First-principles data

Task: estimate the r²SCAN result for CoNi5Ge2 (Pbam).
Answer: density of states within about 0.4 eV of the Fermi level 0.545 states/eV per atom, spin polarisation near the Fermi level -29.04 % and largest spin moment on one atom 1.206 μB

Q: What does r²SCAN give for La4RuZn3 (Fmmm)?
A: The density of states within about 0.4 eV of the Fermi level is 0.716 states/eV per atom.

Q: What does rVV10 give for an Al_Si center (site 4 of 5) in GeSi5C6 (Cm) (x_Al = 10%)?
A: The density of states within about 0.4 eV of the Fermi level is 0.051 states/eV per atom.

Task: estimate the r²SCAN result for SrGaP2O8 (C2/m).
Answer: density of states within about 0.4 eV of the Fermi level 0.625 states/eV per atom

Task: estimate the WC result for LuB2C (Pbam).
Answer: density of states within about 0.4 eV of the Fermi level 0.187 states/eV per atom

Q: What does r²SCAN give for YNiAl4 (P21/m)?
A: The density of states within about 0.4 eV of the Fermi level is 0.292 states/eV per atom.

Q: What does GGA-PBEsol give for a Ca_Mg center in MgNi2O4 (I41/amd) (on 1 of 4 sublattice sites)?
A: The density of states within about 0.4 eV of the Fermi level is 0.469 states/eV per atom, the spin polarisation near the Fermi level is 85.19 %, the net spin moment of the cell is 8 μB and the largest spin moment on one atom is 0.862 μB.

Task: estimate the TASK result for Y2PdAg (P4/mmm).
Answer: density of states within about 0.4 eV of the Fermi level 0.587 states/eV per atom

Task: estimate the BLYP result for an In_Mg center in half-Heusler MgNiSb (on 1 of 8 sublattice sites).
Answer: density of states within about 0.4 eV of the Fermi level 0.461 states/eV per atom

Q: What does LDA give for Ti substituting for Pd in Pd (Fm-3m) (1 in 27)?
A: The density of states within about 0.4 eV of the Fermi level is 1.459 states/eV per atom.

Task: estimate the WC result for ZrMoGe (Pnma).
Answer: density of states within about 0.4 eV of the Fermi level 0.496 states/eV per atom

Q: What does PBEsol+SOC give for an In_Sc[0] center in ScIrCoIn (F-43m) (32-atom host supercell)?
A: The density of states within about 0.4 eV of the Fermi level is 0.505 states/eV per atom.

Q: What does BEEF-vdW give for Ba8Rh3Ag (R-3m)?
A: The density of states within about 0.4 eV of the Fermi level is 0.654 states/eV per atom.

Q: What does HSE give for a V_Rh[0] center in La4Rh3 (I-43d) (28-atom host supercell) (remark: doubtful: the average over energy may be far from the value at the Fermi level itself, and can even change the other way)?
A: The density of states within about 0.4 eV of the Fermi level is 0.492 states/eV per atom.

Task: estimate the GGA-PBEsol result for Co substituting for Nb in L12 NbRu3 (Pm-3m) (1 in 8).
Answer: density of states within about 0.4 eV of the Fermi level 1.087 states/eV per atom, spin polarisation near the Fermi level -0.10 % and largest spin moment on one atom 0.501 μB

Task: estimate the HSE result for a Mg_Au[0] center (site 4 of 5) in MgAu14Al (P4/mmm) (32-atom host supercell).
Answer: density of states within about 0.4 eV of the Fermi level 0.252 states/eV per atom